Simulation summary

Task: estimate the RPBE-D3//r2SCAN+rVV10 result for pyridine adsorbed on α-cristobalite SiO2(101) with 4.9 OCH3 per nm² (molecularly adsorbed at 0.61 per nm²) (remark: not checked against measurements; distant slab atoms move, so it may depend on the cell's size).
Answer: adsorption energy (negative if bound) -0.44 eV

Task: estimate the rev-vdW-DF2//r2SCAN+rVV10 result for iPrOH adsorbed on Ge(100)-(2×1), with one OH and one H on each dimer, and every OH on the same side of the row (molecularly adsorbed at 0.78 per nm²) (remark: not checked against measurements).
Answer: adsorption energy (negative if bound) -0.82 eV

Task: estimate the RPBE//rev-vdW-DF2 result for CH₃NC(CH₃)NCH₂ adsorbed on Ru(101̄5) already carrying 3.0 O adatoms per square nanometre (1.35 nm² of surface per periodic cell) (remark: the same calculation in rev-vdW-DF2 missed its lab check on clean surfaces).
Answer: adsorption energy (negative if bound) -1.20 eV and change in adsorption energy from the clean surface (positive if weaker) 1.11 eV

Task: estimate the RPBE//rev-vdW-DF2 result for AlH₃(N(CH₃)₃) on Pt(111) (remark: the same calculation in rev-vdW-DF2 missed its lab check).
Answer: adsorption energy (negative if bound) 0.31 eV and formation energy (against Al(s), CH4(g), NH3(g) and H2(g)) 3.69 eV